First-principles data

Formula  Case  Theory  Remark  Result
interstitial H at the coincidence interface of NiAl(110) with bcc Ta(110)  one solute atom per 0.70 nm², matched at 2:3 surface cells, rotated by 0°, Ta strained by 0.1% and 0.1%  DFT (r2SCAN)  not checked against measurements; an idealized interface, with no sites tried inside the Ta; the conductor would break within itself first  free-surface segregation energy from an interstitial site in bulk NiAl (negative if bound) (solute on the Ta fracture surface) -1.86 eV
interstitial C at the coincidence interface of NiAl(110) with two sheets of graphene  one solute atom per 1.04 nm², matched at 9:20 surface cells, rotated by 30°, graphene strained by 0.8% and -1.2%  r2SCAN+rVV10  not checked against measurements; an idealized interface, with no sites tried inside the graphene; may not be fully relaxed  ΔE_FS of an interstitial solute, bulk NiAl site to NiAl fracture surface (negative if bound) -2.12 eV
interstitial C at the NiAl(110)/Si-terminated 3C-SiC(111) interface  one solute atom per 1.16 nm², matched at 10:14 surface cells, rotated by 10.9°, SiC strained by 1.4% and -0.6%  DFT (r2SCAN)  not checked against measurements; an idealized interface, with no sites tried inside the SiC  ΔE_FS of an interstitial solute, bulk NiAl site to NiAl fracture surface (negative if bound) -2.10 eV